When one Ne atom in amorphous-phase ZrSiO4 (guest in the most stable position of one cell, its centre 2.48 Å from the nearest atom of the empty glass, nearest guest–host pair Ne–O at 2.60 Å) is calculated with r2SCAN+rVV10 (remark: not checked against measurements; a learned potential made the glass), the dissolution energy (referenced to the free gas, negative if favorable) is -0.03 eV and the zero-point vibrational energy (ZPVE) correction to the solution energy is 0.02 eV.

When an O atom (bonded to 2 Ga and 1 Zn; 3.76 Å from the defect) at interstitial H (charge -1; as a hydroxyl; nearest metals Ga at 2.5 Å, Zn at 2.7 Å, Ga at 2.8 Å, Zn at 2.9 Å and In at 2.9 Å) in amorphous indium gallium zinc oxide with an atomic ratio of In:Ga:Zn = 1:3:6 is calculated with LAK on r2SCAN geometries (remark: such values missed their lab check; a learned potential made the glass; metals trap two of the electrons, and in HSE06 such forms are almost never as stable as charge +1; includes a lasting rearrangement of the glass; the sign means little, as η is near 1), the ¹⁷O quadrupole coupling C_Q (eQV_zz/h) is 4.72 MHz.

We ran DD-RSH-CAM on a nitrogen-on-oxygen substitution (NO) in rhombohedral YOF (remark: this charge state isn't settled) and found that its r_min(N–O), charge state q = +5 is 1.21 Å, its displacement of N from the lattice site in charge state +5 is 1.37 Å, its r_min(N–O), charge state q = +4 is 1.30 Å, its displacement of N from the lattice site in charge state +4 is 2.48 Å, its r_min(N–O), charge state q = +2 is 1.38 Å and its displacement of N from the lattice site in charge state +2 is 0.49 Å.

We ran r2SCAN on HSE06 geometries on the complex formed by a lanthanum-on-aluminum substitution and an oxygen interstitial (La_Al–O_i) in alpha-Al2O3 [R-3c, No. 167] (charge -1, spin 1/2, about C1 symmetry, nucleus: Al with 6 O at 1.82 to 2.18 Å, 1.85 Å from the atom with the most spin) (remark: this charge is never the stable one; the isotropic part lacks core polarization) and found that its a_iso(²⁷Al) is -12.1 MHz and its ²⁷Al dipolar hyperfine coupling b (A∥ = a_iso + 2b) is 0.74 MHz.

When TaCl5* on Al3Ta(110) (Al-terminated) with 7.2 Cl per nm² pre-adsorbed (A = 1.4 nm²) is calculated with RPBE//rev-vdW-DF2 (remark: the same calculation in rev-vdW-DF2 missed its lab check on clean surfaces; the surface itself rearranges; the layer rearranges into a lower form than its reference; may include a further rebuilding of the surface; it binds differently on the clean surface), the change in adsorbate binding energy from the clean surface (positive = weakened, negative = strengthened) is 1.23 eV.

We ran r2SCAN on HSE06 geometries on La on Hf's site next to interstitial Cu in monoclinic HfO2 [P21/c] (charge -1, spin 1/2, about C1 symmetry, nucleus: Hf with 7 O at 2.03 to 2.29 Å, 4.31 Å from the atom with the most spin) (remark: this charge is never the stable one) and found that its spin density integrated over the atom's Voronoi cell is 0.022 electrons.

When C-doped Pca2₁ HfO2 with C substituting on 1.56% of the anion sublattice and compensating O vacancies on 1.56% of O sites (polarization flipped uniformly in a stress-free Hf32CO62 cell, polar layers and nonpolar spacers trading roles) is calculated with PBEsol (remark: the same calculation in r2SCAN+rVV10 missed its lab check; another path to the same state is lower; real films switch at far lower fields), the homogeneous-switching coercive field from the path's steepest slope, forward is 14.4 MV/cm and the intrinsic coercive field from the maximum slope of the switching path, backward is 14.4 MV/cm.

We ran HSE06 on r2SCAN+rVV10 geometries on La,W-codoped polar orthorhombic ZrO2 (Pca2₁) with 12.5% La and 6.25% W on the cation sites (fully relaxed, one Zr26La4W2O64 SQS, uniform switching through the tetragonal P4_2/nmc structure) (remark: not checked against measurements; the path passes a structure below both polar states; probably an upper bound; the tetragonal structure is distorted) and found that its barrier height for polarization switching is 1.8 meV per formula unit.